Computed values

Within r2SCAN+rVV10//rev-vdW-DF2, the N2H4 adsorbate on molybdenum (321) with ethylbenzene preadsorbed at an areal density of 1.2 nm⁻² (1.67 nm² cell, PhEt: ethylbenzene) (remark: the same calculation in rev-vdW-DF2 missed its lab check on clean surfaces; the clean surface's cell may differ in width) is found to have a coverage-induced change in adsorption energy from the clean surface (positive if weaker) of 0.22 eV.